DFT results

the reaction HCOOH* → CHOH* + O* on Ir(211) precovered with 1.6 (Cp) per nm², 1.82 nm² cell by harmonic transition-state theory on r2SCAN+rVV10//rev-vdW-DF2 (remark: the same calculation in rev-vdW-DF2 missed its lab check on clean surfaces' barriers; any barrier to entering the layer is left out) -> log10 of the reactive uptake coefficient at 300 °C, excluding site blocking by the layer -0.1
reaction Ru(CH2CHCHCH2)(PhEt)* → Ru(CH2CHCHCH2)* + PhEt* on Ru(0001) precovered with 7.5 O per nm², 1.59 nm² cell, PhEt: ethylbenzene by harmonic transition-state theory on rev-vdW-DF2 (remark: this method missed its lab check on clean surfaces' barriers; the saddle is mainly another motion than the bond's breaking; may be too fast, as any rise to the separated fragments isn't counted) -> log10 of the reactive uptake coefficient at 300 °C, excluding site blocking by the layer 0.0
the reaction MoCl4* → MoCl3* + Cl* on Mo(321) precovered with 5.4 Si per nm², 1.11 nm² cell by harmonic transition-state theory on r2SCAN+rVV10//rev-vdW-DF2 (remark: the same calculation in rev-vdW-DF2 missed its lab check on clean surfaces' barriers; may be too fast, as any rise to the separated fragments isn't counted) -> reactive sticking coefficient at 300 °C (log10) 0.0
CH3CH(CH3)OH* → CH3CH(CH3)O* + H* on EtCp-precovered Rh(111) (1.9 EtCp/nm²), 1.57 nm² cell by harmonic transition-state theory on RPBE//rev-vdW-DF2 (remark: any barrier to entering the layer is left out; may be too fast, as any rise to the separated fragments isn't counted) -> log10 of the reactive uptake coefficient at 300 °C, excluding site blocking by the layer -10.5